ωB97M-V//ωB97X-D3(BJ) run on gaseous InCl2(OH2), name: aquadichloroindium (remark: not checked against measurements) finished: ionization energy without geometry relaxation = 8.60 eV, adiabatic IP = 7.24 eV, vertical electron affinity EA_v = 2.25 eV, adiabatic electron affinity (EA_a) = 3.17 eV, anion vertical detachment energy = 3.99 eV
ωB97M-V//ωB97X-D3(BJ) run on gaseous IO, name: iodine monoxide (remark: not checked against measurements) finished: ionization energy without geometry relaxation = 9.87 eV, vertical electron affinity EA_v = 2.27 eV, adiabatic electron affinity (EA_a) = 2.32 eV, anion vertical detachment energy = 2.36 eV
r2SCAN-D4//ωB97X-D3(BJ) run on gaseous GeH2FCl, name: chlorofluorogermane (remark: this method's mean absolute error is over its lab check's limit) finished: ionization energy without geometry relaxation = 11.41 eV
PBE0-D3(BJ)//ωB97X-D3(BJ) run on gaseous GeHEt3, name: triethylgermane (remark: not checked against measurements) finished: ionization energy without geometry relaxation = 9.27 eV, adiabatic IP = 8.45 eV
CCSD(T)//ωB97X-D3(BJ) run on gaseous Al(SH)3, name: tris(sulfanyl)aluminium (remark: not checked against measurements) finished: ionization energy without geometry relaxation = 10.12 eV, adiabatic IP = 9.60 eV, adiabatic electron affinity (EA_a) = 0.82 eV, anion vertical detachment energy = 2.03 eV
PBE0-D3(BJ)//ωB97X-D3(BJ) run on gaseous AlMeBr2, name: dibromo(methyl)aluminium finished: ionization energy without geometry relaxation = 10.28 eV, adiabatic IP = 9.84 eV
PBE0-D3(BJ)//ωB97X-D3(BJ) run on gaseous CH2SiMe3, name: trimethylsilylmethyl radical (remark: not checked against measurements) finished: ionization energy without geometry relaxation = 8.67 eV, adiabatic ionization energy (rearranged cation) = 6.39 eV, vertical electron affinity EA_v = 0.40 eV, anion vertical detachment energy = 1.00 eV
CCSD(T)//ωB97X-D3(BJ) run on gaseous Ga(O)H, name: hydridooxogallium (remark: not checked against measurements) finished: ionization energy without geometry relaxation = 10.27 eV, adiabatic IP = 10.05 eV, adiabatic electron affinity (EA_a) = 0.69 eV, anion vertical detachment energy = 1.50 eV